Formula & Case & Theory & Remark & Mean energy of the majority-spin Ge p level in the valence band (above the valence band edge) [eV] & Bottom of the majority-spin Ge p level in the valence band (above the valence band edge) [eV] & Top of the majority-spin Ge p level in the valence band (above the valence band edge) [eV] & Filling of the majority-spin Ge p level in the valence band [%] & Share on Ge of the majority-spin Ge p level in the valence band [%] \\
\hline
AlAs (F-43m) at a substitutional Ge doping level of 6.8×10²⁰ cm⁻³ (As-site dopant fraction x = 3.12%) & periodic charge-neutral doping, pristine r2SCAN lattice constants, SOC not included & HSE06 on r2SCAN geometries & not checked against measurements & -0.75 & -0.75 & -0.75 & 100 & 27 \\